We ran HSE06-D3(BJ)//r²SCAN+rVV10 on the reaction Ga (adatom) + In (top layer) → Ga (top layer) + In (adatom) (incorporation of an adatom) on clean InP(110) surface (1.47 nm² surface cell) (remark: not checked against measurements) and found that its incorporation energy (negative if favourable) is -0.58 eV. When the reaction C (adatom) + Sb (top layer) → C (top layer) + Sb (adatom) (incorporation of an adatom) on clean Sb-terminated Si(001)-(2×1) (surface cell area 2.36 nm²) is calculated with HSE06-D3(BJ)//r²SCAN+rVV10 (remark: not checked against measurements; a structure isn't fully relaxed; includes a rearrangement of the surface), the incorporation energy, with negative values meaning that incorporation is favored is -2.06 eV. When the reaction Sc (adatom) + In (top layer) → Sc (top layer) + In (adatom) (incorporation of an adatom) on clean InN(11-20) surface (surface cell area 1.40 nm²) is calculated with r²SCAN+rVV10 (remark: not checked against measurements), the incorporation energy, with negative values meaning that incorporation is favored is -3.57 eV. When the reaction Ge (adatom) + Sb (top layer) → Ge (top layer) + Sb (adatom) (incorporation of an adatom) on clean Sb-terminated Si(001)-(2×1) (surface cell area 2.36 nm²) is calculated with HSE06-D3(BJ)//r²SCAN+rVV10 (remark: not checked against measurements; includes a rearrangement of the surface), the incorporation energy, with negative values meaning that incorporation is favored is 0.29 eV.